formula	case	method	remark	isotropic ⁶⁹Ga hyperfine coupling a [MHz]	axial ⁶⁹Ga hyperfine coupling b (A∥ = a + 2b) [MHz]
monoclinic Ga2O3	Os on the Ga site, charge +1, spin 1, on the Ga site with 6 O at a mean 2.00 Å, about Cs symmetry, nucleus: Ga with 4 O at 1.82 to 1.90 Å, 3.36 Å from the atom with the most spin	DD-PBE0 on HSE06 geometries	the isotropic part lacks core polarization	22.7	1.79
wurtzite GaN	interstitial F atom neighboring Mg on the Ga site, charge -1, spin 1/2, about Cs symmetry, nucleus: Ga with 4 N at 1.94 to 1.95 Å, 4.15 Å from the atom with the most spin, mean of 2 alike	HSE06 hybrid DFT	the isotropic part lacks core polarization	-3.10	1.61